First-principles data

Within PBEsol with a finer k-mesh on r²SCAN+rVV10 geometries, a wurtzite Al₀.₆₇Sc₀.₃₃N(0001) thin-film capacitor with its top and bottom Mo(110) electrodes shorted together (8 cation planes thick, ordered alloy with zigzag chains of the rarer cation, bcc Mo strained to fit the film, abrupt single-domain model, with Ru in place of the metal of the electrode's first plane at its top interface) (remark: not checked against measurements; an electrode reconstructed) is found to have an energy difference between the polarities (polarized up minus down) of -0.77 J/m².
a polar o-phase (Pca21) Hf₀.₅Zr₀.₅O₂ (111) layer between two grounded Rh (111) contacts (6 cation planes thick, ordered alloy, fcc Rh strained to fit the film, abrupt single-domain model, polarization counted from cubic fluorite, with 1/2 O added for each outermost cation at its top interface) was studied in PBEsol with a finer k-mesh on r²SCAN+rVV10 geometries (remark: not checked against measurements), where its energy difference between the polarities (polarized up minus down) equals -0.40 J/m².
an orthorhombic (Pca2_1) Hf₀.₅Zr₀.₅O₂(001) ferroelectric capacitor with Ti-terminated TiN(111) electrodes at zero bias (8 cation planes thick, ordered alloy, rock-salt TiN strained to fit the film, abrupt single-domain model, polarization counted from cubic fluorite, with 1/2 O added and 1/2 H added for each outermost cation at its top interface) was studied in PBEsol with a finer k-mesh on r²SCAN+rVV10 geometries (remark: not checked against measurements), where its energy difference between the polarities (polarized up minus down) equals -0.17 J/m².
Within PBEsol with a finer k-mesh on r²SCAN+rVV10 geometries, the CoSi₂(001)/Pca2_1-Hf₀.₅Zr₀.₅O₂(001)/CoSi₂(001) junction in short circuit with Si termination of both electrodes (8 cation planes thick, ordered alloy, fluorite-type CoSi2 strained to fit the film, abrupt single-domain model, polarization counted from cubic fluorite, with 1/2 O removed and 1/2 N added for each outermost cation at its top interface) (remark: not checked against measurements; the electrode is strained by up to 5.1%) is found to have an energy difference between the polarities (polarized up minus down) of 0.15 J/m².
Within PBEsol with a finer k-mesh on r²SCAN+rVV10 geometries, a RuAl(110)/Pca2_1-Hf₀.₅Zr₀.₅O₂(001)/RuAl(110) heterostructure under short-circuit boundary conditions (8 cation planes thick, ordered alloy, CsCl-type RuAl strained to fit the film, abrupt single-domain model, polarization counted from cubic fluorite, with 1/2 N added for each outermost cation at its top interface) (remark: not checked against measurements) is found to have an energy difference between the polarities (polarized up minus down) of -0.32 J/m².
Within RPBE on r²SCAN+rVV10 geometries, an orthorhombic (Pca2_1) ZrO₂(001) ferroelectric capacitor with Ti-terminated TiN(111) electrodes at zero bias (8 cation planes thick, rock-salt TiN strained to fit the film, abrupt single-domain model, polarization counted from cubic fluorite, with 1/2 F added for each outermost cation at its top interface) (remark: not checked against measurements) is found to have an energy difference between the polarities (polarized up minus down) of -0.22 J/m².
a short-circuited W(110)/Hf₀.₅Zr₀.₅O₂(001)/W(110) capacitor with a polar Pca2_1 film (8 cation planes thick, ordered alloy, bcc W strained to fit the film, abrupt single-domain model, polarization relative to cubic fluorite, Ru replacing the metal in the top electrode's first plane) was studied in PBEsol with a finer k-mesh on r²SCAN+rVV10 geometries (remark: not checked against measurements; an electrode reconstructed), where its energy difference between the polarities (polarized up minus down) equals -0.59 J/m².
a shorted capacitor of tetragonal (P4mm) PbZr0.5Ti0.5O3 (001) between Cr(001) electrodes (16 cation planes thick, ending in (Zr,Ti)O2 below and PbO above, ordered alloy, bcc Cr strained to fit the film, abrupt single-domain model) was studied in PBEsol on r²SCAN+rVV10 geometries (remark: not checked against measurements; an energy is sensitive to spin), where its energy difference between the polarities (polarized up minus down) equals 0.30 J/m².